DFT results

1. CuAu-ordered Ga2PAs, neutral vacant phosphorus site, 32-atom supercell, elemental reference states: PET-OMat-S (machine-learned potential) defect formation enthalpy ΔHf 3.14 eV
2. tetragonal TaNbAl6 in P4/mmm, no. 123, neutral vacant aluminum site (next to 8 Al and 4 Nb), 32-atom supercell, elemental reference states: MACE-MPA-0 (machine-learned potential) defect formation enthalpy ΔHf 2.19 eV
3. rhombohedral SnGeSeTe in R3m, no. 160, neutral germanium-on-tellurium antisite, 28-atom supercell, elemental reference states: DFT-PBEsol (remark: doubtful) defect formation enthalpy ΔHf 1.26 eV
4. orthorhombic Co3NiSi8 in Cmmm, no. 65, neutral vacant cobalt site (site 1 of 2), 24-atom supercell, elemental reference states: DFT-r2SCAN (remark: doubtful: it includes the strain energy of another functional's geometry) defect formation enthalpy ΔHf 2.86 eV
5. hexagonal MoN in P63/mmc, no. 194, neutral vacant nitrogen site, in the molybdenum-rich limit, using a cell of 32 atoms: DFT (LDA) (remark: doubtful: it includes the strain energy of another functional's geometry) defect formation enthalpy ΔHf 0.59 eV
6. monoclinic CuAlSSe in Cm, no. 8, neutral vacant sulfur site, -2.25% biaxial strain in the (11-20) plane of the ordered structure, 36-atom supercell, referenced to the pure elements: DFT-PBEsol (remark: doubtful: it includes the strain energy of another functional's geometry) defect formation enthalpy ΔHf 2.45 eV
7. orthorhombic HAlO2 in Cmc21, no. 36, neutral vacant hydrogen site, 32-atom supercell, elemental reference states: MACE-MPA-0 (machine-learned potential) (remark: doubtful: it includes the strain energy of another functional's geometry) defect formation enthalpy ΔHf 2.75 eV
8. Ga6P5As in P3m1, neutral Ga vacancy (site 6 of 6), 36-atom cell, from the pure elements: DFT-PBE (remark: doubtful: it includes the strain energy of another functional's geometry) defect formation enthalpy ΔHf 2.50 eV
9. cubic Na2O in Fm-3m, no. 225, neutral vacant sodium site, in the oxygen-rich limit, using a cell of 48 atoms: r²SCAN+rVV10 defect formation enthalpy ΔHf 0.71 eV
10. WTi2VO8 in Cmm2, neutral Ti vacancy (site 1 of 2), 24-atom cell, from the pure elements: DFT-PBE (remark: doubtful) defect formation enthalpy ΔHf 4.33 eV
11. HgZnSeTe in R3m, neutral Se-on-Hg antisite, 28-atom cell, from the pure elements: DFT-PBEsol (remark: doubtful) defect formation enthalpy ΔHf 1.13 eV
12. trigonal Pt3S2Se4 in P-3m1, no. 164, neutral selenium-on-platinum antisite (next to 3 S and 3 Se), 36-atom supercell, elemental reference states: optB88-vdW (remark: doubtful: it includes the strain energy of another functional's geometry) defect formation enthalpy ΔHf 1.93 eV
13. cubic perovskite BaSnO3, neutral vacant tin site, 40-atom supercell, elemental reference states: PBE+D3(BJ) (remark: doubtful: it includes the strain energy of another functional's geometry) defect formation enthalpy ΔHf 9.86 eV
14. monoclinic Bi4Se3Te3 in Cm, no. 8, neutral vacant tellurium site (site 1 of 3), 30-atom supercell, elemental reference states: PET-MAD-S 1.6+D3(BJ) (machine-learned potential) defect formation enthalpy ΔHf 1.86 eV
15. SrCuP in P63/mmc, neutral Cu-on-P antisite, 24-atom cell, from the pure elements: DFT-PBE (remark: doubtful: it includes the strain energy of another functional's geometry) defect formation enthalpy ΔHf 3.19 eV
16. triclinic Bi4InSbTe9 in P1, no. 1, neutral vacant tellurium site (site 4 of 9), 30-atom supercell, elemental reference states: PBE+D3(BJ) defect formation enthalpy ΔHf 1.48 eV
17. Heusler MnAu2Al, neutral gold-on-aluminum antisite, 32-atom supercell, elemental reference states: DFT-PBE defect formation enthalpy ΔHf 0.73 eV
18. rhombohedral InGaS3 in R32, no. 155, neutral lithium interstitial defect, 30-atom supercell, elemental reference states: LAK (remark: doubtful: it includes the strain energy of another functional's geometry) defect formation enthalpy ΔHf -0.54 eV
19. beta1-Cu3Al in Fm-3m, no. 225, neutral aluminum-on-copper antisite (next to 8 Cu), in the aluminum-rich limit, using a cell of 32 atoms: r²SCAN+D3(BJ)-ATM defect formation enthalpy ΔHf -0.57 eV
20. orthorhombic Mg2BiSb3O12 in Cmm2, no. 35, neutral vacant oxygen site (site 2 of 6), 36-atom supercell, elemental reference states: MACE-MPA-0 (machine-learned potential) defect formation enthalpy ΔHf 2.85 eV
21. monoclinic AlB4N3P2 in Cm, no. 8, neutral aluminum-on-phosphorus antisite (4-fold site), 30-atom supercell, elemental reference states: DFT-PBEsol defect formation enthalpy ΔHf 1.28 eV
22. orthorhombic WMoGeSi3 in Amm2, no. 38, neutral tungsten-on-germanium antisite, 36-atom supercell, elemental reference states: DFT-PBE defect formation enthalpy ΔHf 2.92 eV
23. wurtzite LiBr, neutral vacant bromine site, in the lithium-rich limit, using a cell of 36 atoms: DFT-PBEsol defect formation enthalpy ΔHf 0.94 eV
24. monoclinic SnGeSb4Te8 in C2/m, no. 12, neutral vacant antimony site (site 2 of 2), 42-atom supercell, elemental reference states: rVV10 (remark: doubtful) defect formation enthalpy ΔHf 1.45 eV